{"formula": "SnInAgTeSe3", "sg": "P1", "xc": "PBEsol+D3(BJ)", "remark": "doubtful: it includes the strain energy of another functional's geometry", "mixing enthalpy with respect to I-4 AgInSnTe4 and I-4 AgInSnSe4 [meV atom⁻¹]": 4.914}